Compound & System & Functional & Remark & Log10 of the equilibrium fractional coverage by the intact molecule, ignoring reactions (250 °C) \\
\hline
a-Si$_3$N$_4$ surface bearing 4.3 NH$_2$ groups and 4.3 NH groups per nm² & Mo(CO)6 adsorbed on a full inhibitor layer of 2,2,6,6-tetramethyl-3,5-heptanedione (enol) (bound by Hthd + NH2* → C11H19O2* + NH3; 1.7 per nm²), less one molecule per cell,, surface cell area 1.16 nm², p = 10 Pa & transition-state theory on optB88-vdW//r²SCAN+rVV10 & not checked against measurements; one patch of a glass that a learned potential made; the reference layer relaxed to a lower form; the slab has a lower form; with estimated vibrations & -5.2 \\